r2SCAN ΔSCF on r2SCAN+rVV10 geometries predicts that a C atom (in C9H17N2Zr; bonded to 3 H and N; one of 4 alike) of the adsorbed product of the step O-H* + ZrCp(NMe2)3 → O-Zr(C5H5)(NMe2)2* + HNMe2 on hydroxylated wurtzite ZnO(0001), with 5.6 bridging OH per nm² (coverage 0.92 per nm²) (remark: its lab check passed, but had no case like this; the slab has an unscreened polarization field; the slab's own field lowers the top's lines by roughly 0.2 eV against the substrate's; the product may have lower forms) has a C 1s BE (vs. E_vac of the adsorbate-free surface, one-point calibration to experiment) of 288.22 eV. PBEsol ΔSCF on r2SCAN+rVV10 geometries gives a C atom (bonded to 2 C and F; one of 2 alike) of intact adsorbed hexafluorobutadiene on a-Al2O3 with F coverage of 7.2 nm⁻² (surface coverage 0.90 nm⁻²) (remark: its lab check passed, but had no case like this; one small patch, and a learned potential made the glass; the surface is metastable, as it has a lower form) a C 1s BE (vs. E_vac of the adsorbate-free surface, one-point calibration to experiment) of 294.24 eV. HSE06 ΔSCF on r2SCAN+rVV10 geometries gives a C atom (in a molecule with no bond to the surface; bonded to 3 H and O; one of 3 alike) of intact adsorbed Si(nPr)(OMe)3 on (0001)-oriented β-Si3N4 with surface concentrations of 6.0 × 10¹⁴ NH2/cm² and 6.0 × 10¹⁴ NH/cm² (surface coverage 0.67 nm⁻²) (remark: its lab check passed, but had no case like this) a C 1s BE (vs. E_vac of the adsorbate-free surface, one-point calibration to experiment) of 291.43 eV. PBEsol ΔSCF on r2SCAN+rVV10 geometries gives a C atom (in C2H5O; bonded to 2 H, O and C) of the adsorbed product of the step OH* + EtOH → OEt* + H2O on rutile SnO2(110) hydroxylated to 4.7 terminal OH and 4.7 bridging OH per nm² (surface coverage 0.78 nm⁻²) (remark: its lab check passed, but had no case like this; the product may have lower forms) a C 1s BE (vs. E_vac of the adsorbate-free surface, one-point calibration to experiment) of 290.89 eV.